Computed values

Crystal  Case  Functional  e²qQ/h of ²⁷Al [MHz]  net unpaired spin inside the atomic Voronoi polyhedron [electrons]
wurtzite AlN  gallium on the aluminum site adjacent to a vacant aluminum site, charge 0, spin 3/2, about Cs symmetry, nucleus: Al with 4 N at 1.87 to 1.89 Å, 1.88 Å from the atom with the most spin, mean of 2 alike  DD-PBE0 on HSE06 geometries  3.00  0.003